DFT results

rhombohedral BaCaTe$_2$ (R$\bar{3}$m) was studied in GGA-PBE, where its mass per unit volume equals 4.72 g/cc, its formation energy with respect to competing phases equals 23 meV/atom and its cohesive energy per atom equals 3.87 eV per atom.

Within GGA-PBE, LiEuAs (P63/mmc) is found to have an atomic volume of 22.1 Å^3/atom.

As measured, TiFeSi (Ima2) has a density of 5.51 g/cm³ (ordered Fe2P-type superstructure, orthorhombic, X-ray density). Within GGA-PBE, orthorhombic TiFeSi (Ima2) is found to have a mass per unit volume of 5.63 g/cc, a formation energy with respect to competing phases of -19 meV/atom, a cohesive energy per atom of 5.66 eV per atom and an electronic density of states at the Fermi level N(E$_F$) of 0.39 per eV per atom.

orthorhombic PbSiO$_3$ (Pnma) was studied in r²SCAN, where its net spin moment equals 0.00 μB per atom.

Within r2SCAN+rVV10, trigonal CsSbAs$_2$O$_6$ (P$\bar{3}$m1) is found to have an atomic volume of 20.1 Å^3/atom.

Within LDA force theorem, KPdCrF6 (R-3m) (transition: Néel) is found to have a θ$_{CW}$ (magnetic force theorem) of -159 K, a spin-wave bandwidth (magnetic force theorem) of 362 meV and a spin-wave velocity (magnetic force theorem) of 31.0 km s⁻¹.

cubic CsNiCrBr$_6$ (F$\bar{4}$3m) was studied in r2SCAN+U, where its maximum magnetic moment on an individual atom equals 3.11 μB, its net magnetization equals 0.21 T and its magnetic energy difference ΔE = E$_{other}$ − E$_{FM}$ (lowest-energy other order) equals 34 meV per magnetic atom.

Within HSE, orthorhombic NaCuO$_2$ (Cmcm) is found to have a bulk modulus calculated with the HSE06 hybrid functional of 53 GPa, a shear modulus calculated with the HSE06 hybrid functional of 25 GPa and an E (HSE06) of 65 GPa.

Within r2SCAN+rVV10, monoclinic Na$_2$Ti$_5$O$_8$N$_2$ (Cm) is found to have a shear modulus of 32 GPa and a Young modulus of 84 GPa.

triclinic Li$_5$N$_2$H$_2$(NH$_2$) (P1) was studied in GGA-PBE, where its bulk modulus K equals 36 GPa.

Within vdW-DF3-opt2, rhombohedral Bi$_3$IrS$_6$ (R3) is found to have a ΔE$_f$ of -0.32 eV per atom.

As measured, Ag2Te (P21/c) has a density of 8.5 g/cm³ (hessite) and a cohesive energy of 2.82 eV per atom (heats of formation). Within GGA-PBE, monoclinic Ag$_2$Te (P2$_1$/c) is found to have a mass per unit volume of 7.29 g/cc, a formation energy with respect to competing phases of 14 meV/atom, a cohesive energy per atom of 2.53 eV per atom and an electronic density of states at the Fermi level N(E$_F$) of 0.02 per eV per atom.